C in Fd-3m, S on C's site, charge -1, spin 1/2, about C2v symmetry, nucleus: C with 4 C at 1.52 to 1.55 Å, 2.54 Å from the atom with the most spin, mean of 2 alike by PBEsol on HSE06 geometries (remark: probably depends on the cell's size) → carbon-13 contact hyperfine coupling 26.7 MHz, b(¹³C) (where A∥ = a + 2b) 0.54 MHz, spin density integrated over the atom's Voronoi cell 0.010 electrons
4H-silicon carbide, Sc_Si–C_i center, 4H polytype, charge -2, spin 1/2, on the quasi-cubic site of Si, about Cs symmetry, nucleus: C with 1 C at 1.39 Å, 2 Si at 1.73 to 1.86 Å and 1 Sc at 2.11 Å, part of the defect and with the most spin, mean of 2 alike by PBEsol on HSE06 geometries → carbon-13 contact hyperfine coupling 14.0 MHz, b(¹³C) (where A∥ = a + 2b) 20.9 MHz, spin density integrated over the atom's Voronoi cell 0.231 electrons